First-principles data

At the r2SCAN level, W4Rh5Zn (P4/mmm) shows a formation energy of -0.2 eV atom⁻¹.
At the r2SCAN level, a Se dopant on a Te site in trigonal Hf6NiTe2 (P31m) (1 of 6 replaced) shows a N(E) within ~0.4 eV of E_F of 0.570 states/eV per atom.
At the HSE06 level, the (110) surface of TiCu2Ga (Fm-3m) (4.2 Å film) shows a work function of 4.2 eV.
At the r2SCAN level, a film with its surfaces parallel to the (10-10) planes of Nb2RuAl3 (thickness: approx. 13 Å, indexing: ordered cell, substitution: Si for outermost Al) shows a N(E) within ~0.2 eV of E_F of 0.578 states/eV per atom.
At the PBEsol level, neutral antisite Pd on the Cu sublattice in orthorhombic PdCuSn4 (Fmmm) (24 atoms per supercell) shows a N(E) within ~0.4 eV of E_F of 0.418 states/eV per atom.
At the rev-vdW-DF2 level, tetragonal VCo3Ga2 (P4/mmm) shows a theoretical electronic band gap of 0.0 eV.
According to r2SCAN, the (11-20) surface of Ga3Al2N3P2 (R3m) (6.8 Å film) has an electron affinity (EA) of 4.0 eV.
According to HSE06, a neutral P monovacancy (site 1 of 3) in tetragonal La2Ir3NiP4 (P-4m2) (40-atom cell, chemical potentials of the pure elements) (remark: doubtful: it includes the strain energy of another functional's geometry) has an E_f of 2.6 eV.
At the TM level, substitutional Zr in hcp Co (P63/mmc) (1 of 36 replaced) (remark: doubtful) shows a total magnetic moment per cell of 55.07 Bohr magnetons.
According to r2SCAN, a (010)-oriented surface of monoclinic Ca6SeTe5 (C2/m) (film thickness 6.6 Å) has a VBM depth below vacuum of 4.2 eV.
According to PET-OMAD-S (machine-learned potential), monoclinic RbCdBiBr2Cl4 (C2) has a bulk modulus of 13 GPa.
According to HISS, a (010)-oriented surface of monoclinic AuBiO2 (P21/m) (film thickness 10.9 Å) (remark: doubtful: it includes the strain energy of another functional's geometry) has a surface energy of 0.4 J/m².
At the PBEsol level, a film with its surfaces parallel to the (100) planes of WB (~10 Å thick, outermost W replaced by V) shows a N(E) within ~0.2 eV of E_F of 0.606 states/eV per atom, an electron spin polarization in an energy window around E_F of -12.90 % and a maximum local spin moment of 0.316 Bohr magnetons.
According to rVV10, a sheet of VSn2S5Se (Cm) (1 layer) has a maximum local spin moment of 0.944 Bohr magnetons.
According to PBEsol, tetragonal ErIr2Si2 (I4/mmm) has a lattice parameter a of 4.038 Å and a c lattice constant of 9.907 Å.
According to optB88-vdW, orthorhombic TiNb2Si6 (C222) has a N(E) within ~0.4 eV of E_F of 0.290 states/eV per atom.
At the r2SCAN level, a (110)-oriented surface of cubic La2RuPd (Fm-3m) (film thickness 7.5 Å) shows a N(E) within ~0.2 eV of E_F of 0.766 states/eV per atom.
At the PBEsol+DMFT level, a neutral Hf monovacancy (site 1 of 3) in monoclinic Hf3Ti2NbO10 (Cm) (48 atoms per supercell) shows a maximum long-time d-shell magnetic moment in the paramagnetic phase of 0.965 Bohr magnetons and an instantaneous d-shell moment (maximum over sites) of 1.522 Bohr magnetons.
At the vdW-DF3-opt2 level, monoclinic W2As3 (C2/m) shows a N(E) within ~0.4 eV of E_F of 0.383 states/eV per atom.
According to r2SCAN, a (001)-oriented surface of orthorhombic BaCu2HfSe4 (I222) (film thickness 12.7 Å) has a VBM depth below vacuum of 5.3 eV.
According to HSE06, hexagonal Zn3S2Te (P63mc) has a theoretical minimum direct energy gap of 1.189 eV.
According to r2SCAN, the (100) surface of V10Mo (C2/m) (10.6 Å film) has a N(E) within ~0.2 eV of E_F of 1.292 states/eV per atom.
According to PBEsol, monoclinic CdSnZnO3 (P21/m) has a lowest zone-centre optic mode frequency (negative when imaginary) of 53.00 cm⁻¹.
When bulk Co3Si (phase not stated) is measured, the band gap is 0 eV (metallic, no gap). At the PBEsol level, a (010)-oriented surface of orthorhombic Co3Si (Cmcm) (film thickness 7.3 Å) shows a theoretical electronic band gap of 0.0 eV.